Calculated properties

* P21/c monoclinic phase of HfO₂ with Lu dopants at 6.25% of cation sites and charge-neutralizing O vacancies at 1.56% of sites, ε_xx = ε_yy = +2% referred to the polar phase's (111) plane, this phase's own lowest-energy orientation, one SQS realization, Hf₃₀Lu₂O₆₃: r²SCAN+rVV10 mean Bader net atomic charge on lutetium 2.19 e, mean Bader net atomic charge on hafnium 2.72 e, mean Bader net atomic charge on oxygen -1.36 e